PbZnTe2 (R-3m) / SevenNet-0 (machine-learned potential) / wavenumber of the lowest-lying optical phonon at the Brillouin zone centre (negative if imaginary): -32.85 1/cm
Ga2LaNiPt4 (#166) / PET-OMat-S (machine-learned potential) / wavenumber of the lowest-lying optical phonon at the Brillouin zone centre (negative if imaginary): 56.41 1/cm
Al2Mo5 (#12) / PET-OMAD-S (machine-learned potential) / wavenumber of the lowest-lying optical phonon at the Brillouin zone centre (negative if imaginary): 121.0 1/cm
AgCdTi4 (#59) / r2SCAN / wavenumber of the lowest-lying optical phonon at the Brillouin zone centre (negative if imaginary): 68.59 1/cm
ordered AlP0.5As0.5 (#160) / PBEsol (remark: doubtful: it relaxed to a cell whose proportions differ from the given one's by over 8%) / wavenumber of the lowest-lying optical phonon at the Brillouin zone centre (negative if imaginary): 85.15 1/cm / mean high-frequency relative permittivity: 8.898 / n_avg (long-wavelength limit, mean over directions): 2.983 / optical anisotropy Δn (ne − no): 0.001
CoIr2Ru2 (#160) / MACE-MPA-0 (machine-learned potential) / wavenumber of the lowest-lying optical phonon at the Brillouin zone centre (negative if imaginary): 73.27 1/cm
Mg3Se2Te4Zn3 (#156) / PBEsol / wavenumber of the lowest-lying optical phonon at the Brillouin zone centre (negative if imaginary): 26.02 1/cm
In2PdRh (#225) / LDA / wavenumber of the lowest-lying optical phonon at the Brillouin zone centre (negative if imaginary): 117.0 1/cm
C4H2N2O4 (#14), at 3 GPa / SevenNet-0+D3(BJ) (machine-learned potential) / wavenumber of the lowest-lying optical phonon at the Brillouin zone centre (negative if imaginary): 105.7 1/cm
Zr7Ni6 (R-3m) / EAM (force field) / wavenumber of the lowest-lying optical phonon at the Brillouin zone centre (negative if imaginary): 36.47 1/cm
In2N7Sc5 (#12), C2/m order with 38% unlike pairs / PET-OMAD-S (machine-learned potential) / wavenumber of the lowest-lying optical phonon at the Brillouin zone centre (negative if imaginary): 113.3 1/cm
AlGaMn2N (#123) / PBEsol / wavenumber of the lowest-lying optical phonon at the Brillouin zone centre (negative if imaginary): -151.1 1/cm